Calculated properties

Calculations on a full inhibitor layer of acetylacetone (enol) (bound by Hacac + OH* → C5H7O2* + H2O) on disordered RuO2 layer on Ru(0001), with 3.8 OH per nm² (a model of ruthenium's native oxide) (1.57 nm² cell, 2.5 molecules per nm²) with RPBE//r2SCAN+rVV10 (remark: r2SCAN+rVV10 missed its lab check on layers' densities and losses; its electronic state is in doubt; one patch of a glass that a learned potential made; sensitive to the site) yield a total reaction energy of the layer divided by its number of molecules of 0.54 eV and a reaction energy of putting back the most weakly held molecule of 0.93 eV.